Simulation summary

At the rev-vdW-DF2//r2SCAN+rVV10 level, the removal of one surface atom as CuBr(g) on clean Cu(100) surface after uptake of 15.8 Br atoms/nm² (1.01 nm² cell) (remark: not checked against measurements; a rebuilt layer, which a real surface needn't reach; an upper bound) shows an E_rem, lowest value among the sites found, any ligands sourced from the surface of 2.39 eV.
At the RPBE//r2SCAN+rVV10 level, the etch step *WO + *Cl → WOCl(g) (the W is an adatom, and takes Cl from the terrace) on W(110) with 3.5 Cl per nm² on its terrace (1.13 nm² cell) (remark: not checked against measurements) shows a forward activation energy of 0.38 eV and an energy barrier of the back reaction from the adsorbed products of 1.26 eV.
According to ωB97M-V//ωB97X-D3(BJ), the ion-pair process e⁻ + SnF4(OH2) → [SnF4]⁻ + [H2O]⁺ + e⁻ (gas phase) (remark: not checked against measurements) has a thermodynamic threshold (T = 0 K) of 10.72 eV.
At the PBEsol on HSE06 geometries level, the W-vacancy pair (WIn–VIn) in monoclinic ZnGaInO4 (#10) (Ga and Zn ordered in rows, charge +1, spin 1/2, on the In site with 6 O at a mean 2.19 Å and the In site with 6 O at a mean 2.19 Å, about C1 symmetry, nucleus: W with 6 O at 1.80 to 2.17 Å, part of the defect, 5.23 Å from the atom with the most spin) (remark: transition-metal guests' couplings missed their lab check; the PAW potential made test molecules' isotropic parts too large; the isotropic part lacks core polarization) shows a tungsten-183 isotropic HFCC of -0.03 MHz.
At the RPBE ΔSCF on r2SCAN+rVV10 geometries level, a C atom (bonded to 3 H and Si; one of 3 alike) of intact adsorbed SiMe3(NEt2) on bare Mo(110) (coverage 0.89 per nm²) (remark: its lab check passed, but had no case like this) shows a C 1s binding energy (referenced to the Fermi level, calibrated to one measured line) of 284.27 eV.
According to LAK + Landauer transport, P on the Ni site at the (110) twin boundary in MnP-type NiSi (1.47 solute atoms per nm²) (remark: the same calculation in r2SCAN missed its lab check on pure metals' clean boundaries; may not be converged) has a segregation-induced change in GB specific resistance of 0.53 fΩ m², an area-specific resistance of 1.72 fΩ m², an average reflection probability R of 50.7 % and a conductance per area from the Landauer formula of 0.2953 ×10¹⁵ S/m².
According to HSE06-D3(BJ)//r2SCAN+rVV10, the reaction NH3(g) → NH2* + H* (dissociative adsorption; NH2 goes to the Si adatom and H to the Si rest atom) at an adatom and the nearest rest atom (bare Si and bare Si) on clean Si(111)-2×2 with adatoms (1.54 nm² cell) (remark: not checked against measurements; its electronic state is in doubt; the surface has already gained unpaired spins) has an E_ads before reaction (negative = bound) of -1.01 eV.
According to LAK on r2SCAN geometries, an O atom (neighbours Ga at 1.88 Å (which has 4 O), Ga at 1.92 Å (5 O), Zn at 1.93 Å (5 O); 2.4 Å from the defect) at interstitial H (charge -1; as H on metal; nearest metals Ga at 1.7 Å, Ga at 2.0 Å, Ga at 2.5 Å, Zn at 2.9 Å and Ga at 3.1 Å) in amorphous Ga-Zn oxide (Ga:Zn = 5:1) (remark: such values missed their lab check; a learned potential made the glass; usually not the lowest form at this charge) has a C_Q(¹⁷O) of 4.50 MHz and an EFG asymmetry parameter η of 0.03.
According to r2SCAN+rVV10//rev-vdW-DF2, BO* → B* + O* on Ir(111) (remark: the same calculation in rev-vdW-DF2 missed its lab check) has a forward activation barrier from the adsorbed reactant of 2.18 eV.
According to r2SCAN molecular dynamics, the recoil ejection of H from the surface of β-Si3N4(0001) with 6.0 Cl and 6.0 NH per nm² (kick along the outward normal to the H atom, which has 1 H-N bond to the surface and lies 1.01 Å below the highest atom, 1.50 nm² cell at 0 K, one trajectory after a recoil of 5.4 eV) has a restoring force on H at 43.84 fs of 0.01 eV/Å.
At the r2SCAN+rVV10 level, the reaction aniline → aniline* (which only swaps a proton with the surface) on amorphous TiO2 film surface with an areal OH density of 4.1/nm² (1.46 nm² cell) (remark: one patch of a glass that a learned potential made; other bonds change too; the step only swaps a proton, and leaves the molecule whole) shows a d(H–O) of the new bond in the product of 0.96 Å and a d(N–Ti) of the new bond in the product of 2.27 Å.
At the RPBE at r2SCAN's lattice level, the Sn-N pair (Sn_{Hf}–N_{i}) in monoclinic HfO2 (#14) (charge +1, C1 symmetry, local vibrational mode: the only one) (remark: its lab check passed, but had no case like this) shows a harmonic vibrational wavenumber of 852 1/cm.
According to rev-vdW-DF2//r2SCAN+rVV10, the reaction Zr* + 4 F* + 3 HCl(g) → Zr vacancy + ZrFCl3(g) + 3 HF(g) at a top Zr atom (originally bonded to already come out onto the surface, 6.4 Å from its site, and has 6 F) on fluorinated (-111) facet of m-ZrO2 carrying 18.0 F per square nanometre (in a rebuilt form of the surface, 1.33 nm² cell) (remark: r2SCAN+rVV10 missed its lab check on which materials etch; the surface has many rebuilt forms, and lower ones may exist; the surface is metastable, as it has a lower form) has a ΔE_overall per atom removed of 2.69 eV.
At the HSE06 level, substitutional F on the O site in amorphous Ga-Zn-O (Ga:Zn = 1:1) (at an O site originally bonded to Ga at 1.83 Å, Ga at 1.88 Å, Zn at 1.99 Å) (remark: a learned potential made the glass; not checked against measurements; one site in one model; includes a lasting rearrangement of the glass) shows a trap depth E_c − E_t (+/-) of 0.15 eV.
According to B3LYP-D4/C-PCM, the aqueous oxidation of the Ge-Si bond of GeH-Si at a corner of a ten-atom cage cut from silicon and capped with H, as on a (111) face, with Si elsewhere (a cluster model of SiGe) by H2O2 (3 further explicit waters, etchant at 1 mol/L, multistep oxidation) (remark: this method missed its lab check; ωB97M-V's barriers for Ge and SiGe are far above those from measured etch rates) has a free energy difference at 25 °C between the two points that fix the ωB97M-V barrier (upper minus lower) of 126.1 kJ/mol.
According to LAK on r2SCAN geometries, an O atom (bonded to 2 Ga and 1 Zn at 1.84 to 1.92 Å) in a-InGaZnO (In:Ga:Zn = 1:1:2) (defect-free, quenched sample 2) (remark: such values missed their lab check; a learned potential made the glass) has a C_Q(¹⁷O) of 3.34 MHz.
According to r2SCAN, the 15 O atoms (those within 4 Å of the defect) at an O vacancy holding one H (charge +1; as H on metal; the missing O was bonded to 4 In and 1 Zn; nearest metals Zn at 1.9 Å, In at 2.4 Å, In at 2.6 Å, In at 2.8 Å and In at 2.8 Å) in amorphous In-Zn oxide (In:Zn = 5:1) (remark: not checked against measurements; a learned potential made the glass; without the cell's charged background, about 0.2 eV higher per unit of positive charge) has an average initial-state O 1s core-level binding energy shift relative to the same atoms in the defect-free structure of 0.19 eV.
According to HSE06, cubic Ta (#229) (r2SCAN structure) has a Sharvin conductance per unit area through the (001) plane of 1.72 ×10¹⁵ S/m², a Sharvin conductance per unit area through the (110) plane of 1.65 ×10¹⁵ S/m² and a Sharvin conductance per unit area through the (111) plane of 1.66 ×10¹⁵ S/m².
At the harmonic transition-state theory on r2SCAN+rVV10//rev-vdW-DF2 level, the reaction Co(Me-amd)2* → Co(CH3NC(CH2)NCH3)(Me-amd)* + H* on Si-terminated CoSi2(111) (Me-amd: N,N'-dimethylacetamidinate) (remark: the same calculation in rev-vdW-DF2 missed its lab check on barriers; may be bound too weakly, as this method favours another spin) shows a log10 of the rate constant of the forward reaction in s⁻¹ at 200 °C of 8.1, a log10 of the rate constant of the forward reaction in s⁻¹ at 300 °C of 8.9, a log10 of the rate constant of the forward reaction in s⁻¹ at 400 °C of 9.4, a log10(k_rev/s⁻¹) at 300 °C, per site at unit coverages of 5.3 and a log10 of the fraction of gas-phase collisions with the surface that lead to reaction at 300 °C of 0.0.
According to r2SCAN ΔSCF on r2SCAN+rVV10 geometries, a Ta atom (bonded to 5 Cl, and to O of the surface) of intact adsorbed TaCl5 on dried a-SiO2 with strained, exposed Si atoms and 1.4 free OH groups per nm² (coverage 0.69 per nm²) (remark: not checked against measurements; one small patch, and a learned potential made the glass; the surface is metastable, as it has a lower form; at best metastable, as a reacted form is lower; a bond of the surface opens; less sure for a transition metal in a compound) has a Ta 4f7/2 core-level shift with respect to Ta bound to 5 Cl atoms in gaseous TaCl5 of -2.32 eV, a Ta 4f7/2 CLS in the initial-state approximation, relative to Ta bonded to 5 Cl in an isolated TaCl5 molecule of -1.50 eV and a final-state term of ΔBE(Ta 4f7/2) vs. gas-phase TaCl5 (reference Ta bonded to 5 Cl) of -0.82 eV.
At the rev-vdW-DF2 level, an ordered monolayer of the alkyne C14H26 (R-C≡CH → RCC* + ½ H2, R = dodecyl) on unmodified TiN (100) surface (4.48 molecules per nm², 2 per cell) (remark: not checked against measurements) shows a per-molecule reaction energy ΔE_r (from the uncoated surface and gaseous reactant, ΔE_r < 0 favorable) of -1.26 eV, an area-normalised energy of reaction between the uncoated substrate and the vapour (negative when exothermic) of -5.7 eV/nm² and a bare-substrate work function of 3.19 eV.
At the PBEsol level, Va_{Ru}-mediated Zn_{Ru} diffusion in Ru (path: the lowest for long-range travel) (remark: a rival form or path lies close; this method missed its lab check) shows a migration volume (positive if pressure raises the barrier) of 1.7 Å³, a strain derivative of the migration barrier for biaxial strain in the (001) plane (tensile positive) of -85 meV/%, a lowest (signed) strain coefficient of the migration energy among orientations, under uniaxial tension along [100] of -62 meV/% and a (∂E_m/∂ε)_max over orientations, uniaxial stress along [100], tension positive of 27 meV/%.
At the r2SCAN on r2SCAN+rVV10 geometries level, one N2 molecule in BPSG dielectric containing three boron and two phosphorus atoms per 14 silicon atoms (represented by Si28B6P4O75) (remark: not checked against measurements; the glass is a bond-switching model) shows a median of E_TS − E_gas for permeation over 5 cells (TS: highest point of the easiest path through the glass, gas: free-gas reference state) of 1.19 eV and an activation energy for diffusion, from the most stable site to the top of the easiest path through the glass (median of 5 cells) of 1.19 eV.
At the LC-ωPBE-D3(BJ)/SMD//B3LYP-D4 level, the reaction of Si(OH)3-OH with HCl in water that breaks the Si-O bond (3 further explicit waters, etchant at 1 mol/L, its parts already together, associative path) (remark: this method missed its lab check) shows a Gibbs free energy of activation ΔG‡ at 25 °C for the greatest climb from the reactants or any previously reached minimum of 76.2 kJ/mol and a log10 of the Eyring rate constant per bond (s⁻¹) at 25 °C and 1 M preassociated etchant of -0.6.
According to r2SCAN+rVV10//rev-vdW-DF2, the cleavage of adsorbed CCCCC into CCCC* and C* at the CsCl-type RuSi(110) surface terminated by Ru and Si atoms (remark: the same calculation in rev-vdW-DF2 missed its lab check) has a forward activation barrier from the adsorbed reactant of 1.68 eV.
At the RPBE level, pseudomorphic molybdenum on magnesium (0001) (remark: the same calculation in r2SCAN+rVV10 missed its lab check on wetting) shows an energy cost per film atom of growing monolayer 1 from strain-free bulk metal (negative when wetting is favoured) of 2.55 eV, a formation energy per atom of monolayer 2 relative to the unstrained bulk metal of -0.83 eV, a formation energy per atom of monolayer 3 relative to the unstrained bulk metal of 1.10 eV, a difference in surface energy between the 1 ML-covered and clean substrate, film atoms referenced to the bulk metal of 4.52 J/m^2, a −E_ads per atom for the first monolayer, relative to free atoms (positive = bound) of 3.10 eV and an energy per atom to bury the first monolayer beneath the top substrate layer of -0.91 eV.
According to r2SCAN, substitutional Al (AlOs) in hexagonal Os (#194) has an Al Bader charge of 2.25 e, an atomic magnetic moment of aluminum of 0.0 Bohr magnetons, an Ω_rel of 0.2 Å³ and a nearest Al–Os separation of 2.70 Å.
At the non-spin-polarized r2SCAN+rVV10//rev-vdW-DF2 level, splitting of PH2* into PH* and H* on the RhAl(110) facet (remark: the same calculation in rev-vdW-DF2 missed its lab check; these minima needn't be the lowest) shows an intrinsic forward barrier from the minimum immediately before the transition state of 0.072 eV and a reverse barrier from the local minimum just after the transition state of 0.322 eV.
At the HSE06 on r2SCAN geometries level, an O atom (bonded to 3 In and 1 Zn; to 2 In and 1 Zn without the defect; 3.68 Å from the defect) at interstitial H (charge +1; as a hydroxyl; nearest metals In at 2.6 Å, Zn at 2.6 Å, In at 2.7 Å, In at 2.9 Å and In at 3.0 Å) in amorphous In-Zn oxide (In:Zn = 1:1) (remark: such values missed their lab check; a learned potential made the glass; includes a lasting rearrangement of the glass) shows a C_Q(¹⁷O) of 2.92 MHz.
At the LC-ωPBE-D3(BJ)/SMD//B3LYP-D4 level, the aqueous oxidation of the Si-Ge bond of SiH2(GeH3)-GeH3 (a cluster model of SiGe) by H2O2 with F⁻ (3 further explicit waters, etchant at 1 mol/L, its parts already together, multistep oxidation) (remark: this method missed its lab check; ωB97M-V's barriers for Ge and SiGe are far above those from measured etch rates) shows a Gibbs free energy of activation ΔG‡ at 25 °C for the greatest climb from the reactants or any previously reached minimum of 129.2 kJ/mol and a log10 of the Eyring rate constant per bond (s⁻¹) at 25 °C and 1 M preassociated etchant of -9.8.
According to RPBE//rev-vdW-DF2, IrI* dissociation into Ir* + I* over Si-terminated IrSi(011) (axis order b < a < c) has a forward activation barrier from the adsorbed reactant of 0.42 eV.
At the rev-vdW-DF2 level, CCHC on Rh(211) with 19.7 preadsorbed O atoms per nm² (1.07 nm² cell) (remark: the surface itself rearranges; the layer rearranges into a higher form than its reference, and a lower one may exist; may include a further rebuilding of the surface) shows a Bader net charge Q_ads of -0.26 e, a Δφ on adsorption of -0.18 eV and a top harmonic vibrational frequency of the adsorbed species of 2984 1/cm.